DFT results

Q: What does hybrid DFT (HSE06) give for AcLu3O6 (No. 8)?
A: The calculated energy gap is 4.81 eV.